1. InGaSbAs (space group P3m1), (11-20) surface, 6.4 Å film: LDA ionization energy 5.0 eV
2. TaNiAl2 (space group I-4m2), (100) facet, 9.4 Å thick film: LDA electronic density of states near the Fermi level (within about 0.2 eV) 0.725 states/eV per atom
3. body-centered cubic Au, (110) facet, 9.2 Å thick film: PBEsol ⟨dNN⟩ 2.806 Å, film thickness t from the outermost nuclear positions 6.873 Å, minimum interatomic distance 2.803 Å
4. SnGeO4 (space group P21/c), (010) surface, 4.7 Å film: PBE0@PBE theoretical Eg (direct) 4.260 eV